DFT results

the Σ59 (3 3 10)[1-10] symmetric tilt grain boundary in bcc Mo was studied in PBEsol + Landauer transport (remark: the same calculation in r2SCAN missed its lab check), where its AR equals 0.890 fΩ m², its mean electron reflection probability equals 53.0 % and its area-normalized Landauer conductance equals 0.5952 ×10¹⁵ S/m². Within r²SCAN + Landauer transport, the Σ5 (210)[001] symmetric tilt grain boundary in CsCl-type RuAl (remark: this method missed its lab check on pure metals' clean boundaries; may not be converged) is found to have an AR of 1.81 fΩ m², a mean electron reflection probability of 70.7 % and an area-normalized Landauer conductance of 0.3914 ×10¹⁵ S/m². Within PBEsol with spin–orbit coupling + Landauer transport, the Σ33 (441)[1-10] symmetric tilt grain boundary in fcc Au (remark: the same calculation in r2SCAN missed its lab check) is found to have an AR of 0.212 fΩ m², a mean electron reflection probability of 15.9 % and an area-normalized Landauer conductance of 0.7485 ×10¹⁵ S/m². Within PBEsol + Landauer transport, the fcc-Cu(111)/bcc-W(110) (2 ML)/fcc-Cu(111) junction (bottom-up layer order, 9:7:9 surface meshes in the common cell, largest strain 1.7%, in-plane misorientation of close-packed rows 7° between layers 1 and 2 and 7° between layers 2 and 3, crystal axes of the two leads aligned) (remark: the same calculation in r2SCAN missed its lab check on sharp joins of pure metals; an idealized interface) is found to have an AR of 0.733 fΩ m², a mean electron reflection probability of 44.9 % and an area-normalized Landauer conductance of 0.6131 ×10¹⁵ S/m². the hcp Ru(0001) / 12.3 N atoms per nm² / hcp Ru(0001) junction (listed from the bottom up, close-packed rows parallel) was studied in r²SCAN + Landauer transport (remark: this method missed its lab check on sharp joins of pure metals; an idealized interface), where its AR equals 1.12 fΩ m², its mean electron reflection probability equals 65.5 % and its area-normalized Landauer conductance equals 0.5857 ×10¹⁵ S/m². the (301)/[010] STGB in C11b MoSi2 was studied in PBEsol + Landauer transport (remark: the same calculation in r2SCAN missed its lab check on pure metals' clean boundaries; sensitive to the cell, as the crystal has few channels; may not be converged), where its AR equals 11.8 fΩ m², its mean electron reflection probability equals 59.5 % and its area-normalized Landauer conductance equals 0.05039 ×10¹⁵ S/m². Within r²SCAN + Landauer transport, the bcc tungsten (110) junction with an approximately 5 Å thick melt-quenched TaN film at the interface (lowest total energy among 3 small samples, stack order bottom → top, close-packed rows aligned parallel) (remark: this method missed its lab check on sharp joins of pure metals; a learned potential made the glass; the film has reacted with the leads) is found to have an AR of 3.70 fΩ m², a mean electron reflection probability of 74.8 % and an area-normalized Landauer conductance of 0.2020 ×10¹⁵ S/m². the Σ19 (331)[1-10] symmetric tilt grain boundary in L12 Al3Sc was studied in LAK + Landauer transport (remark: the same calculation in r2SCAN missed its lab check on pure metals' clean boundaries), where its AR equals 1.70 fΩ m², its mean electron reflection probability equals 48.9 % and its area-normalized Landauer conductance equals 0.2876 ×10¹⁵ S/m². the Σ93 (825)[11-2] symmetric tilt grain boundary in fcc Rh was studied in LAK + Landauer transport (remark: the same calculation in r2SCAN missed its lab check), where its AR equals 0.394 fΩ m², its mean electron reflection probability equals 48.1 % and its area-normalized Landauer conductance equals 1.219 ×10¹⁵ S/m². the Σ3 (441)/(225)[1-10] asymmetric tilt grain boundary in bcc W was studied in LAK + Landauer transport (remark: the same calculation in r2SCAN missed its lab check), where its AR equals 1.81 fΩ m², its ⟨R⟩ for electrons impinging from the (441) grain equals 55.7 %, its ⟨R⟩ for electrons impinging from the (225) grain equals 57.7 % and its area-normalized Landauer conductance equals 0.3136 ×10¹⁵ S/m². the (11-23) twinning boundary in the WC-type phase of TaN was studied in PBEsol + Landauer transport (remark: the same calculation in r2SCAN missed its lab check on pure metals' clean boundaries; sensitive to the cell, as the crystal has few channels), where its AR equals 28.8 fΩ m², its mean electron reflection probability equals 51.4 % and its area-normalized Landauer conductance equals 0.01789 ×10¹⁵ S/m². the D022 Al3Nb(112) / 7 atomic planes of N-terminated rock-salt TiN(111) / D022 Al3Nb(112) junction (bottom-up layer order, 3:10:3 surface meshes in the common cell, largest strain 3.1%, in-plane misorientation of close-packed rows 28° between layers 1 and 2 and 28° between layers 2 and 3, crystal axes of the two leads aligned) was studied in r²SCAN + Landauer transport (remark: this method missed its lab check on sharp joins of pure metals; an idealized interface; sensitive to the cell, as the crystal has few channels; a lower structure may exist), where its AR equals 22.6 fΩ m², its mean electron reflection probability equals 69.3 % and its area-normalized Landauer conductance equals 0.03069 ×10¹⁵ S/m².